Computed values

GGA-PBEsol predicts that Ge-doped polar orthorhombic ZrO2 (Pca2₁) with Ge on 6.25% of cation sites (coherent with the (001) plane of the polar phase at +3% biaxial strain, in its own most stable orientation, one SQS supercell (Zr30Ge2O64)) (remark: not checked against measurements) has a computed bandgap (counting any defect levels) of 3.75 eV.
ωB97X-D3(BJ) predicts that the transition state of the gas-phase reaction CH3CH2OH + Si(OH)3(Si(OH)3) → SiH(OH)3 + Si(OH)3(OCH2CH3) (singlet path; second reactant: a molecular model of an oxygen vacancy, which is an Si-Si bond; surface modeled: silica) has a Si-O distance (forming bond) of 1.82 Å and a Mayer bond order (MBO) of the Si–O bond being formed of 0.67.
r2SCAN-D4//ωB97X-D3(BJ) gives gaseous WI (name: tungsten monoiodide) (remark: not checked against measurements; includes a large, rough spin-orbit shift; a ground state's spin is unsure; probably a little low, as the bonds to iodine come out too short) a first VDE of the corresponding monoanion of 1.44 eV.
RPBE at r2SCAN's lattice predicts that the (B_Si–C_O) defect complex in α-quartz silicon dioxide [P3221] (charge 0, C1 symmetry, local vibrational mode: the 3rd highest of 3, in a phonon gap) (remark: its lab check passed, but had no case like this; may lie within the host's longitudinal optical band) has a wave number within the harmonic approximation of 865 cm^-1.
transition-state theory on optB88-vdW//r2SCAN+rVV10 gives the reaction MoO2Cl2 → MoO2Cl* + Cl* at a full inhibitor layer of C6H6 (bound by C6H6 → C6H5* + ½ H2; 2.6 per nm²) on pristine Mo(110) (supercell area 1.54 nm², p_gas = 10 Pa) (remark: not checked against measurements; from a constrained structure, not a true saddle; the inhibitors move aside, over an unknown barrier; the rate leaves out the wait in a deeper state, so may be far too fast; the top may be a constrained point on the way into the layer; with estimated vibrations) an activation energy for reaction out of the adsorbed state from the Arrhenius equation at 400 °C of 0.60 eV, a lg(k/s⁻¹) for the reaction starting from the adsorbed state, 400 °C of 9.1, a log10 of the back-reaction rate constant in s⁻¹ at 400 °C of -1.0 and a log10 of the reaction probability at 400 °C of 0.0.
r2SCAN + SOC + Boltzmann transport with a constant relaxation time predicts that orthorhombic LaNiGa2 [Cmmm] (r2SCAN-relaxed structure, a < c < b) (remark: the same calculation in r2SCAN missed its lab check on Hall coefficients for a constant mean free path; so anisotropic that a polycrystal's value can lie far from the mean) has a low-field Hall coefficient R0 for H ∥ a at T = 295 K of -0.376 ×10⁻¹⁰ m³/C, an ordinary Hall coefficient for B ∥ b and ωcτ ≪ 1 at 295 K (RH < 0 for electrons) of 0.935 ×10⁻¹⁰ m³/C, a low-field ordinary Hall coefficient RH at 295 K for B ∥ c of 5.54 ×10⁻¹⁰ m³/C and a 295 K ordinary Hall coeff. (low field, avg. over directions, − for electrons, + for holes) of 2.03 ×10⁻¹⁰ m³/C.
scalar-relativistic Hartree-Fock predicts that an isolated pair of neutral Li and Ir atoms (lowest electronic state found, relative to the separate atoms) (remark: not checked against measurements) has an interaction energy ΔE_int at 0.125 Å of 9564.2 eV, an interaction energy ΔE_int at 0.15 Å of 6796.2 eV, an interaction energy ΔE_int at 0.2 Å of 3748.1 eV, an interaction energy ΔE_int at 0.25 Å of 2283.3 eV, an interaction energy ΔE_int at 0.3 Å of 1497.0 eV and an interaction energy ΔE_int at 0.35 Å of 1025.3 eV.
one-shot HSE06 on r2SCAN+rVV10 orbitals and geometries predicts that a free film of α-PbO2-type (Pbcn) TiO2 (bare, from bulk and surface energies alone) (remark: the same calculation in r2SCAN+rVV10 missed its lab check; probably wrong, as the bulk phases come out in the wrong order) has a thickness above which it is more stable than the rutile (P42/mnm) phase (at that phase's density) of 23 nm.